Calculated properties

silicon, pair made of a gallium substitutional and an iron interstitial defect, charge +1, spin 2, about Cs symmetry, nucleus: Si with 4 Si at 2.36 to 2.42 Å and 1 Fe at 2.72 Å, 2.72 Å from the atom with the most spin / HSE06 / net spin on the atom (in its Voronoi cell): 0.036 electrons / net s spin on the atom (in its PAW sphere): 0.003 electrons / net p spin on the atom (in its PAW sphere): 0.017 electrons / net d spin on the atom (in its PAW sphere): 0.001 electrons
4H-silicon carbide, iron interstitial defect, 4H polytype, charge +1, spin 3/2, about C3v symmetry, nucleus: Si with 4 C at 1.88 to 1.90 Å, 3.87 Å from the atom with the most spin, mean of 3 alike / r2SCAN on HSE06 geometries / net spin on the atom (in its Voronoi cell): 0.011 electrons
monoclinic hafnium oxide [P2_1/c, #14], pair made of magnesium replacing hafnium and an oxygen vacancy defect, charge +1, spin 1/2, on the O site with 3 Hf at a mean 2.08 Å, about C1 symmetry, nucleus: Hf with 7 O at 2.04 to 2.28 Å, 2.28 Å from the atom with the most spin / DD-PBE0 on HSE06 geometries (remark: this charge is never the stable one) / net spin on the atom (in its Voronoi cell): -0.010 electrons
alpha-quartz silica [P3_221, #154], pair made of nitrogen replacing oxygen and phosphorus replacing silicon, charge +1, spin 1/2, about C1 symmetry, nucleus: N with 1 P at 1.62 Å and 1 Si at 1.75 Å, part of the defect and with the most spin / r2SCAN on HSE06 geometries / net spin on the atom (in its Voronoi cell): 0.822 electrons
beta-silicon nitride, pair made of a nitrogen vacancy defect and a hydrogen interstitial defect, charge -3, spin 1/2, on the N site with 3 Si at a mean 1.74 Å, about Cs symmetry, nucleus: Si with 4 N at 1.69 to 1.77 Å, 3.41 Å from the atom with the most spin / r2SCAN on HSE06 geometries / net spin on the atom (in its Voronoi cell): 0.015 electrons
zinc-blende Si0.5Ge0.5, germanium vacancy defect, an ordered alloy, charge -2, spin 1, about D2d symmetry, nucleus: Ge with 4 Si at 2.40 to 2.43 Å, 2.43 Å from the atom with the most spin, mean of 8 alike / DD-PBE0 on HSE06 geometries (remark: a lower, rearranged state exists; the state is in doubt) / net spin on the atom (in its Voronoi cell): 0.023 electrons
magnesium oxide, nitrogen replacing oxygen, charge +2, spin 1/2, about C2v symmetry, nucleus: O with 6 Mg at 2.10 to 2.16 Å, 2.72 Å from the atom with the most spin, mean of 4 alike / r2SCAN on HSE06 geometries (remark: this charge is never the stable one) / net spin on the atom (in its Voronoi cell): 0.028 electrons